First-principles data

Within AM05, magnesium nickel oxide (MgNiO$_2$) in P3m1 is found to have a total magnetic moment per atom of 0.5 μB per atom.